{"compound": "rutile-phase TiO₂ containing 1 Dy and 1 Ta in place of Ti atoms per 16 formula units", "system": "lowest in energy of the arrangements tried, relaxed to σij = 0, Cm space group, indexed on the ideal rutile cell with a ≤ b", "method": "LDA", "remark": "not checked against measurements; the rutile cell can't hold a distortion that may lower it; functionals disagree on how polar it is; undoped rutile TiO2 comes out much too soft; includes local shifts around the defects", "avg. Ti polar shift ∥ a [Å]": 0.001, "average polar shift of Ti in the b direction [Å]": 0.001, "average polar displacement of Ti along c [Å]": 0.013}
{"compound": "rutile TiO₂ with 1 Ti replaced by Sc and 1 O by Cl in a supercell of 16 formula units", "system": "lowest in energy of the arrangements tried, relaxed to σij = 0, Cm space group, indexed on the ideal rutile cell with a ≤ b", "method": "PBEsol", "remark": "not checked against measurements; the rutile cell can't hold a distortion that may lower it; undoped rutile TiO2 comes out much too soft; includes local shifts around the defects", "avg. Ti polar shift ∥ a [Å]": 0.074, "average polar shift of Ti in the b direction [Å]": 0.074, "average polar displacement of Ti along c [Å]": 0.010}
{"compound": "perovskite BaTiO₃ with 1 Y substituting for Ti and 1 H interstitial per 8 formula units", "system": "most stable configuration found, fully relaxed, P1 symmetry, pseudocubic a ≤ b ≤ c", "method": "PBEsol", "remark": "not checked against measurements; includes local shifts around the defects", "avg. Ti polar shift ∥ a [Å]": 0.006, "average polar shift of Ti in the b direction [Å]": 0.108, "average polar displacement of Ti along c [Å]": 0.175}
{"compound": "rutile TiO₂ with 1 Ti replaced by B and 1 O by F in a supercell of 16 formula units", "system": "lowest-energy config. found, stress = 0, SG P1, ideal rutile axes, a ≤ b", "method": "PBEsol", "remark": "not checked against measurements; the rutile cell can't hold a distortion that may lower it; undoped rutile TiO2 comes out much too soft; includes local shifts around the defects", "avg. Ti polar shift ∥ a [Å]": 0.005, "average polar shift of Ti in the b direction [Å]": 0.023, "average polar displacement of Ti along c [Å]": 0.021}
{"compound": "Sn-alloyed RP Sr₅Ti₄O₁₃ (2 Ti → Sn per 2 f.u.)", "system": "lowest arrangement found, stress-free, space group Aea2, the ideal Ruddlesden-Popper cell's axes a ≤ b", "method": "r²SCAN+rVV10", "remark": "not checked against measurements; functionals disagree on whether it's polar; its symmetry isn't settled; includes local shifts around the defects", "avg. Ti polar shift ∥ a [Å]": 0.000, "average polar shift of Ti in the b direction [Å]": 0.000, "average polar displacement of Ti along c [Å]": 0.008, "point-charge polarization with formal ionic charges [μC/cm2]": 0.0}
{"compound": "rutile-phase TiO₂ containing 2 In and 1 W in place of Ti atoms per 16 formula units", "system": "lowest-energy config. found, stress = 0, SG P1, ideal rutile axes, a ≤ b", "method": "r²SCAN+rVV10", "remark": "not checked against measurements; the rutile cell can't hold a distortion that may lower it; undoped rutile TiO2 comes out much too soft; includes local shifts around the defects", "avg. Ti polar shift ∥ a [Å]": 0.029, "average polar shift of Ti in the b direction [Å]": 0.030, "average polar displacement of Ti along c [Å]": 0.022, "point-charge polarization with formal ionic charges [μC/cm2]": 8.9}